Calculated properties

LDA run on Au1 Cu1 Pd2 (P3m1) finished: density of states within about 0.2 eV of the Fermi level = 0.715 states/eV per atom, mean Fermi velocity = 4.348 10⁵ m/s
r2SCAN run on fcc La (Fm-3m), +2% biaxial strain in the (001) plane finished: resistivity times mean free path, ρλ (in the basal plane) = 8.112 10⁻¹⁶ Ω m², resistivity times mean free path, ρλ (along c) = 8.208 10⁻¹⁶ Ω m², mean in-plane stress, positive in tension = 0.555 GPa
PBEsol run on Sc1 Se1 (Fm-3m), on the lattice of ScS finished: mean distance to the nearest neighbour = 2.573 Å, mean distance from the Se site to its 6 nearest neighbours = 2.573 Å
PW91 run on Al2 Ir1 Rh1 (P4/mmm) (remark: doubtful) finished: density of states within about 0.4 eV of the Fermi level = 0.273 states/eV per atom